Calculated properties

When Nb2Ta2TiN5 (space group C2/m, monoclinic) is calculated with SevenNet-l3i5 (machine-learned potential), the lowest ω_opt(Γ) (< 0 if imaginary) is 83.11 cm-1.
We ran PET-OMat-S (machine-learned potential) on Pb5C4Ge (space group Imm2, orthorhombic) and found that its bulk elastic modulus is 67 GPa.
We ran DFT-PBE on MgLuIn3Tl3 (space group P-4m2) (+1% biaxial strain in the (001) plane) and found that its cell volume per atom is 26 A^3/atom.
When ZnGa2Se4 (zinc gallium selenide) (space group Ama2, orthorhombic) is calculated with PET-OMat-S (machine-learned potential), the relative energy vs. I-4 ordering is 15.84 meV per atom.
We ran PW91 on Al2CdSe2Te2 (space group C2, monoclinic) (+3% biaxial strain in the (001) plane) and found that its hole effective mass (harmonic mean over directions) is 0.334 m_0.
When L10 NiFe (space group P4/mmm) (+1% biaxial strain in the (001) plane, other dimensions held) is calculated with DFT-PBE, the average nearest-neighbor distance ⟨d_NN⟩ is 2.534 Å, the shortest Ni–neighbor distance in the first coordination shell is 2.534 Å and the distance from Ni to its farthest first-shell neighbor is 2.540 Å.
When Fe2VF9 (space group P-3m1) is calculated with PBE+U, the maximum atom-resolved spin moment is 4.430 μB.
When TiNbCN (space group Cm) is calculated with DFT-r2SCAN, the a-axis lattice constant is 13.50 Å, the b is 3.083 Å, the lattice constant c is 6.191 Å, the mass density is 6.632 g/cc, the average nearest-neighbor distance ⟨d_NN⟩ is 2.152 Å and the conventional unit cell angle β is 103.5 deg.